Simulation summary

optPBE-vdW gives ScMn2P2 (I4/mmm) an energy of formation of -0.86 eV/atom.

LAK gives tetragonal NbCoNi2Al4 (P4/mmm) (remark: doubtful: it includes the strain energy of another functional's geometry) an energy of formation of -0.42 eV/atom.

LAK predicts that hexagonal Ni8PdAu3 (P-6m2) (remark: doubtful: it includes the strain energy of another functional's geometry) has an energy of formation of 0.24 eV/atom.

BEEF-vdW predicts that tetragonal Ag5PO4Te (P4/nmm) has an energy of formation of -0.90 eV/atom.